| Crystal | Symmetry | System | Theory | Valence band maximum below the vacuum level [eV] |
|---|---|---|---|---|
| Al<sub>2</sub>As<sub>2</sub>InP | Imm2, #44 | (100)-oriented surface, film 8.2 angstroms in thickness | rSCAN | 5.63 |
| ordered Rb<sub>0.5</sub>Li<sub>0.5</sub>F | C2/c, #15 | (001)-oriented surface, film 7.7 angstroms in thickness | DFT (PBEsol) | 6.07 |
| aluminum nitride (AlN) | - | (110) surface slab, thickness ≈ 11 Å | rSCAN | 5.88 |
| θ-alumina | - | (001)-oriented surface, film 10.9 angstroms in thickness | DFT (PBEsol) | 6.63 |